1. one Li atom on free-standing monolayer 1H-MoS2 with two S vacancies, one in each face and as close as they can be, at 2% biaxial tension: RPBE on r2SCAN+rVV10 geometries (remark: the same calculation in r2SCAN+rVV10 missed its lab check) maximum binding energy over all sites, relative to the free atom (positive = bound) 2.32 eV, energy of the most strongly bound site measured from the adatom state on the pristine sheet -0.61 eV
2. sphalerite-structure AlN:(Zn,Si) with 25 at.% Zn and 25 at.% Si relative to all cations, stress-free, one quasi-random Al24Zn12Si12N48 cell: DFT (LDA) (remark: not checked against measurements) lattice parameter a 4.332 Å
3. bixbyite indium sesquioxide [#206], Ge_In-N_O complex, charge +3, spin 1/2, on the In site with 6 O at a mean 2.19 Å, about C1 symmetry, nucleus: N with 1 O at 1.35 Å and 1 Ge at 1.87 Å, part of the defect and with the most spin: PBEsol on HSE06 geometries a_iso(¹⁴N) 19.3 MHz, dipolar hyperfine coupling T of ¹⁴N (A∥ = A_iso + 2T) 31.9 MHz, integrated spin magnetization in the atom's Voronoi volume 0.636 electrons
4. transition state in the aqueous cleavage of the Si-C bond of Si(CH2SiH3)2(OH)-CH2SiH3 (a cluster model of SiC or SiCO) by water, 3 further explicit waters, in pure water, direct path with no adduct; at this point: Si-O forms, Si-C breaks and H transfer: B3LYP-D4/C-PCM length of the Si–C bond to the leaving group 2.735 Å, absolute value of the imaginary frequency 380 cm-1, forming Si–O bond distance 1.790 Å, entering group–reaction centre–leaving group angle 166 °
5. dissociative electron attachment to gas-phase Ni(C2H4)(CO) producing Ni(CO)⁻ and C2H4: PBE0-D3(BJ)//ωB97X-D3(BJ) (remark: not checked against measurements) thermodynamic threshold (T = 0 K) 1.11 eV
6. free pair of neutral tellurium and thallium atoms, lowest electronic state found, relative to the separate atoms: scalar-relativistic r2SCAN (remark: not checked against measurements; lacks spin-orbit coupling, which matters here) interatomic potential at 1.2 Å 149.4 eV, interatomic potential at 1.3 Å 96.82 eV, interatomic potential at 1.4 Å 63.10 eV, interatomic potential at 1.5 Å 41.12 eV, interatomic potential at 1.6 Å 26.56 eV, interatomic potential at 1.8 Å 10.19 eV
7. clean ruthenium (0001) surface, reaction Ru(tmm)(CO)3 → C7H5O3Ru* + H* (by C-H scission; Ru(tmm)(CO)3 = tricarbonyl(trimethylenemethane)ruthenium) at a full inhibitor layer of 3-hexyne (bound by hexyne → C6H9* + ½ H2; 3.2 per nm²), 1.57 nm² cell: r2SCAN+rVV10 (remark: the inhibitors move aside, over an unknown barrier) partial charge of the reacting Ru atom at the transition state from Bader analysis 0.00 e, partial charge of the reacting C atom at the transition state from Bader analysis -0.34 e, partial charge of the reacting H atom at the transition state from Bader analysis -0.03 e
8. O-bound Ru(CO)3(TMM·H) complex from the reaction of Ru(TMM)(CO)3 (TMM = trimethylenemethane) with surface O-H on amorphous Ta2O5 having 4.7 OH per nm², reaction Ru(CO)3(tmm·H)* + H2 → RuH(CO)3* + tmm·H2, 1.27 nm² cell, gas at 10 Pa: transition-state theory on ωB97M-V//r2SCAN+rVV10 (remark: not checked against measurements; one patch of a glass that a learned potential made; the slab has a lower form; with estimated vibrations) log10 of the site-normalized net reaction rate in s⁻¹ at 150 °C, with competing channels neglected -13.2, log10 of the site-normalized net reaction rate in s⁻¹ at 250 °C, with competing channels neglected -10.1, log10 of the site-normalized net reaction rate in s⁻¹ at 350 °C, with competing channels neglected -8.1, log10 of the site-normalized net reaction rate in s⁻¹ at 450 °C, with competing channels neglected -6.5
9. rutile TiO2 with 1 Ti replaced by Sn in a supercell of 8 formula units, (110) film clamped to the lattice of MoO2, space group Cm, the ideal rutile cell's axes a ≤ b: DFT-PBEsol (remark: the same calculation in PBEsol on the r2SCAN+rVV10 structure missed its lab check) ε_∞ along a 6.06, ε^∞_bb 6.06, high-frequency dielectric constant along c 7.51
10. hydrogenated amorphous silicon nitride (a-SiN:H, 20 at.% H, Si44N62H26 supercell), reaction Si-H + HF → Si-F + H2 of one molecule with one Si-H bond, at one 1.49 Å bond picked as typical, with the attacked Si bonded to 1 H and 3 N, and the leaving H to 1 Si: rev-vdW-DF2 on r2SCAN+rVV10 geometries (remark: the same calculation in r2SCAN+rVV10 missed its lab check on reaction energies; the glass is a bond-switching model) ΔE_rxn (vs. free molecule + empty glass, by-product removed to the gas phase, negative = favourable) -1.45 eV
11. the gas-phase oxidative addition Pt(CH3)2 + Si2H6 → Pt(SiH3)2(CH3)2: ωB97X-D3(BJ) (remark: a species has a lower, rearranged form) entropy of reaction at 298 K and 1 bar -171.1 J/(mol K), reaction zero-point energy change ΔE_ZPE 10.5 kJ mol⁻¹
12. rhombohedral ZnInGaO4 (indium gallium zinc oxide) [#160], point defect Sb_Zn, ordered model, charge +3: DFT-r2SCAN Sb–O distance to the 3 nearest O neighbors 1.91 Å, Sb–O bond-stretching force constant (3 nearest O neighbours) 20.6 eV/Å², separation between antimony and its 4th closest neighboring oxygen atom 1.93 Å, Sb–O stretching force constant for the 4th nearest O atom 17.1 eV/Å², separation between antimony and its 5th closest neighboring oxygen atom 2.20 Å, Sb–O stretching force constant for the 5th nearest O atom 1.2 eV/Å²
13. clean C54-TiSi2(001) surface, reaction [C4H9O3P]H* + MoCl5 → [C4H9O3P]MoCl4* + HCl at a full inhibitor layer of butylphosphonic acid (bound by BuPO3H2 → PC4H10O3* + H*; 3.8 per nm²), 1.57 nm² cell, gas at 10 Pa: transition-state theory on r2SCAN+rVV10 (remark: not checked against measurements; each molecule is taken to wait as the bound ion; from a constrained structure, not a true saddle; the adsorbed precursor is ionized, so this holds only at about one per cell; the constraint may raise the top; the products lie above the transition state; the separated products may be too high; the slab has a lower form; with estimated vibrations) log10 of the site-normalized net reaction rate in s⁻¹ at 250 °C, with competing channels neglected -3.3, log10 of the site-normalized net reaction rate in s⁻¹ at 400 °C, with competing channels neglected -0.1, log10 of the site-normalized net reaction rate in s⁻¹ at 550 °C, with competing channels neglected 1.2
14. NbRh [P4/mmm], r2SCAN structure: r2SCAN + SOC (remark: the lattice has imaginary phonons at 295 K in one or more functionals) mean Fermi velocity v_F 6.96 ×10⁵ m/s
15. organosilicate glass (SiCOH) with CH2 as a quarter of its bridges (modelled as Si32C16O48H32), reaction Si-O + NH3 → Si-NH2 + H-O of one molecule with one Si-O bond, at one 1.62 Å bond picked for a low transition state, with the attacked Si bonded to 4 O, and the leaving O to 2 Si at an angle of 162° to the bond, before the molecule comes: r2SCAN+rVV10 (remark: the glass is a bond-switching model) q_Bader(attacked Si) 3.28 e, q_Bader(leaving O) -1.64 e
16. bare β-Si3N4 (0001) surface, C atom (in C2H6N; bonded to 3 H and N; one of 2 alike) of the adsorbed product of the step SiMe3(NMe2) → SiMe3* + NMe2*, coverage 0.67 per nm²: PBEsol ΔSCF on r2SCAN+rVV10 geometries (remark: its lab check passed, but had no case like this; the surface is metastable, as it has a lower form; the product may have lower forms) E_B(C 1s) (adsorbate-free surface E_vac = 0, calibrated to one experimental line) 290.78 eV